1. HfSiO4 [I41/amd], F on O's site next to a vacancy of O, in its lowest form at each charge: DD-r2SCAN (remark: not checked against measurements) relaxation volume ΔV_rel of the +3 charge state, Fermi energy at the valence band edge 4.9 Å^3, trace of the relaxation volume tensor for q = +3, E_F at the CBM 16.5 Å^3, sensitivity of the defect formation energy to biaxial tensile strain in the (001) plane, charge state +3, electron chemical potential at the VBM -105 meV/%, minimum ∂E_form/∂ε over orientations, uniaxial tension along [100] with lateral relaxation, charge state +3, Fermi level at E_v -91 meV/%, strain coefficient of the formation energy (tension positive) for uniaxial loading along [100] with free lateral relaxation, most positive over orientations, charge +3, Fermi level at E_V -8 meV/%
2. hydroxylated bixbyite In2O3 (111) surface, bridging OH density 3.4 nm⁻², following replacement of 2.3 OH nm⁻² by Cl, surface unit cell of 1.78 nm²: r2SCAN+rVV10 q_Cl from Bader charge analysis, averaged over added Cl with 2 In in the first coordination shell -0.68 e, mean Cl-In bond length for added chlorine bonded to 2 In 2.683 Å
3. H-terminated Si(100)-(2×1) (one H per dimer atom), O atom (in ClMoO2; bonded to Mo; one of 2 alike) of the adsorbed product of the step Si-H* + MoO2Cl2 → Si-MoO2Cl* + HCl, surface concentration Γ = 0.85 nm⁻²: HSE06 ΔSCF on r2SCAN+rVV10 geometries (remark: not checked against measurements; the product may have lower forms; less sure, as electrons probably drifted into a level that the hole pulls down) O 1s core-level shift with respect to Mo-bound O in gaseous MoO2Cl2 -3.22 eV
4. bare TiN(100) surface, MoOCl4 adsorbed on a full inhibitor layer of aniline (bound by aniline → C6H6N* + ½ H2; 4.5 per nm²), less one molecule per cell,, 1.78 nm² slab cell, gas phase at 10 Pa: transition-state theory on r2SCAN+rVV10 (remark: not checked against measurements; with estimated vibrations) log10 θ_mol,eq (fractional, non-reactive) at 400 °C 0.0
5. gas-phase dissociative electron attachment e⁻ + dmamp → CH2NMe2⁻ + Me2CO, parent molecule: 1-dimethylamino-2-methyl-2-propoxyl radical: PBE0-D3(BJ)//ωB97X-D3(BJ) (remark: not checked against measurements) thermochemical threshold at 0 K 0.29 eV
6. low-density amorphous structure of InGaZnO4 at 4.75 grams per cubic centimetre, O atom (bonded to 1 In, 1 Ga and 1 Zn; 2.72 Å from the defect) at interstitial H (charge -1; as a hydroxyl; nearest metals Ga at 2.4 Å, Zn at 2.6 Å, In at 2.8 Å, Zn at 3.3 Å and Zn at 3.4 Å): DFT (r2SCAN) (remark: not checked against measurements; a learned potential made the glass; metals trap two of the electrons, and in HSE06 such forms are almost never as stable as charge +1; includes a lasting rearrangement of the glass; without the cell's charged background, about 0.2 eV higher per unit of positive charge; with the core hole its sign may differ) O 1s BE shift (initial state only) vs. mean O BE of the defect-free film -0.02 eV, initial-state oxygen 1s core-electron binding energy minus that of the same atom without the defect -0.39 eV
7. the reaction CCN* → CN* + C* on Si-terminated IrSi(011) (axes b < a < c): r2SCAN+rVV10//rev-vdW-DF2 (remark: the same calculation in rev-vdW-DF2 missed its lab check) forward barrier E_a,fwd, referenced to the adsorbed reactant 1.71 eV
8. amorphous indium gallium zinc oxide with an atomic ratio of In:Ga:Zn = 4:2:3, O atom (bonded to 2 Ga and 2 Zn at 1.83 to 2.42 Å), quenched structure 2, no defects: HSE06 on r2SCAN geometries (remark: such values missed their lab check; a learned potential made the glass) NQCC C_Q for ¹⁷O 2.37 MHz
9. Al3CuLa [I4mm, #107], r2SCAN-relaxed structure: r2SCAN + SOC average Fermi velocity 7.75 ×10⁵ m/s
10. Nb(110) with 3.3 Cl per nm² on its terrace, etch step *NbOCl2 + *Cl → NbOCl3(g) (the Nb is an adatom, and takes Cl from the terrace), 1.23 nm² cell: transition-state theory on RPBE//r2SCAN+rVV10 (remark: not checked against measurements; the products lie above the transition state; the saddle may be that of another motion) log10 of the rate constant of crossing the barrier in s⁻¹ from the start of the path, 25 °C 2.3, log10 of the rate constant of crossing the barrier in s⁻¹ from the start of the path, 250 °C 6.8, log10 of the rate constant of crossing the barrier in s⁻¹ from the start of the path, 600 °C 9.2
11. SiH3(NMe2) adsorbed on bare GaAs(110), coverage 0.74 per nm², intact: rev-vdW-DF2//r2SCAN+rVV10 (remark: the same calculation in r2SCAN+rVV10 missed its lab check) adsorption energy (negative if bound) -0.73 eV
12. tetragonal (P42/nmc) HfO2 with Gd on 12.5% of the cation sites and compensating vacancies on 3.12% of the O sites, clamped to the polar phase's (001) plane at -2% biaxial strain, in its own lowest orientation, one quasi-random Hf28Gd4O62 cell: r2SCAN+rVV10 (remark: this method missed its lab check; the tetragonal cell is distorted, and is tetragonal only on average) orientationally averaged static dielectric constant, clamped cell 28.2, out-of-plane static permittivity at constant strain, with the four-fold axis perpendicular to the film 27.0, smallest principal component of the clamped static dielectric tensor 26.4, ε_2^S (static, ε_1^S ≤ ε_2^S ≤ ε_3^S, principal values) 28.3, highest principal static k value at fixed strain 30.0
13. gas-phase ion-pair formation e⁻ + MoCl5(OMe2) → MoCl4(OMe2)⁺ + Cl⁻ + e⁻: ωB97M-V//ωB97X-D3(BJ) (remark: not checked against measurements) thermochemical threshold at 0 K 6.38 eV
14. Ga,Ta-codoped polar orthorhombic Hf0.5Zr0.5O2 (Pca2₁) with 6.25% Ga and 6.25% Ta on the cation sites, 0 GPa, Hf14Zr14Ga2Ta2O64 quasirandom supercell, single configuration, single domain, 1-axis on the long axis, 3-axis on the polarization vector as defined from cubic fluorite: DFT (r2SCAN) (remark: not checked against measurements) d33 -1.8 pm/V, d31 -7.6 pm/V, d32 -2.0 pm/V, d15 -6.2 pm/V, d24 9.6 pm/V, clamped-film piezoelectric coefficient d33,f along c -4.17 pm/V
15. monoclinic hafnium dioxide, C_i, q = +2, point group C1: HSE06 at r2SCAN's lattice mean separation of the defect's carbon atom from 2 neighbouring oxygen atoms 1.310 Å
16. molybdenum, Pd_Mo: DFT (r2SCAN) (remark: the same calculation in PBEsol missed its lab check) principal value of the isotropic elastic dipole tensor, P (positive = expansive) -1.2 eV